First-principles data

With rVV10, we obtain for GeBiSb3S7 [P3m1] a conduction-band effective mass of 0.21 m₀.

Experimentally, unstrained ZnS (phase not stated) has an electron mass of 0.28 m_e (at Γ). With GGA-PBEsol, we obtain for zinc monosulfide [P63mc] (biaxial ε_∥ = -0.8%, (0001) plane) a conduction-band effective mass of 0.17 m₀.

With GGA-PBE, we obtain for AsNbO4 [Cmmm] a conduction-band effective mass of 0.24 m₀.

Calculations on KAlTi2O6 [Pmm2] with PBEsol+U yield a conduction-band effective mass of 0.98 m₀.

Calculations on CdK2H2Br2 [P4/mmm] with r2SCAN+D3(BJ) yield a conduction-band effective mass of 0.49 m₀.

With GGA-PBE, we obtain for Au4BeO6 [R-3m] a conduction-band effective mass of 1.10 m₀.

Calculations on SnSiC2 [P63mc] with r²SCAN yield a conduction-band effective mass of 0.31 m₀.

Calculations on hydrogen [Cmmm] (+1.5% shear, axes [010] and [100]) with r2SCAN+D3(BJ) (remark: doubtful) yield a conduction-band effective mass of 0.78 m₀.